4H-silicon carbide, P_C, polytype 4H, cubic (k) C lattice site, charge state q = +1 / r2SCAN / smallest eigenvalue of the on-site force-constant matrix of P: 26.4 eV/Å² / P self-force constant in the principal direction of intermediate stiffness: 26.4 eV/Å² / P self-force constant along the stiffest principal axis: 27.1 eV/Å²